Simulation summary

At the transition-state theory on rev-vdW-DF2//r²SCAN+rVV10 level, the reaction O-[C3H9Si]* + MoO2Cl2 → O-MoO2Cl* + [C3H9Si]Cl at a full inhibitor layer of (dimethylamino)trimethylsilane (bound by SiMe3(NMe2) + H* → SiC3H9* + C2H7N; 3.4 per nm²) on amorphous InGaZnO4 with 6.9 OH per nm² (1.16 nm² cell, gas at 10 Pa) (remark: not checked against measurements; one patch of a glass that a learned potential made; the slab has a lower form; with estimated vibrations) shows a log10 of the net rate per site in s⁻¹ at 250 °C, ignoring competing reactions of -20.6, a log10 of the net rate per site in s⁻¹ at 400 °C, ignoring competing reactions of -16.5 and a log10 of the net rate per site in s⁻¹ at 550 °C, ignoring competing reactions of -13.9.
According to DFT-r2SCAN, amorphous Ti35Al15N50 (without spin, neighbours within 0.45 Å of the summed covalent radii) (remark: a learned potential made the glass) has a mean number of N neighbors around Ti of 5.02 and a N_Ti-Ti (mean coordination number) of 7.33.
At the PBEsol ΔSCF on r²SCAN+rVV10 geometries level, an Al atom (bonded to 2 C and Cl, and to O of the surface) of intact adsorbed AlMe2Cl on hydroxylated (111)-oriented MgO slab with 13.1 bridged OH groups per nm² (coverage 1.09 per nm²) (remark: not checked against measurements) shows an Al 2p3/2 core-level shift with respect to Al bound to 2 C and Cl in gaseous dimethylaluminum chloride of -3.98 eV.
According to DFT-PBEsol, O-deficient, N-doped tetragonal ZrO2 (P42/nmc) with 6.25% N on anion sites and 3.12% compensating vacancies on O sites (stress-free, Zr32O58N4 cell) (remark: the same calculation in r2SCAN+rVV10 missed its lab check) has a mean static k value at fixed strain of 46.0, a lowest principal clamped static permittivity ε^S of 23.1, a second-largest principal static permittivity at constant strain of 52.3 and a largest principal static relative permittivity ε^S of 62.5.